Crystal	Case	Method	Total spin population on the atoms of the first reactant
transition structure for formation of WH3Br2 and AlH2Br via gas-phase ligand exchange of WH2Br3 with AlH3	on the S = 1/2 spin surface	ωB97X-D3(BJ)	0.98